First-principles data

According to r2SCAN+DMFT at 600 K with a fixed double counting, ScCo2Sn (space group Fm-3m) (double counting: fixed, bands: r2scan, kelvin: 600) (remark: with mostly assumed scattering) has a κ$_{e}$(600 K) from paramagnetic DMFT of 10.9 W m-1 K-1.

At the r2SCAN+DMFT at 600 K level, CuO$_{4}$RhRu (space group Imma) (double counting: following, bands: r2scan, kelvin: 600) (remark: with mostly assumed scattering) shows a κ$_{e}$(600 K) from paramagnetic DMFT of 5.1 W m-1 K-1.